Simulation summary

SiP (silicon monophosphide), atomically thin sheet, 180°-twisted bilayer, P-on-Si stacking by HSE06+D3 => electron affinity 4.38 eV
LiCuAl2S4 (I-4) by r2SCAN+D4 => calculated band gap 2.71 eV
ZrGeO4 (zirconium orthogermanate) (No. 141) by PBEsol => elastic constant C33 434.8 GPa, elastic constant C44 86.14 GPa, Poisson's ratio (Hill average) 0.318, longitudinal speed of sound in a polycrystal 7.695 km/s, transverse speed of sound in a polycrystal 3.972 km/s, elastic Debye temperature 582.5 K
Ti2PSe2, atomically thin sheet by TM => work function 5.32 eV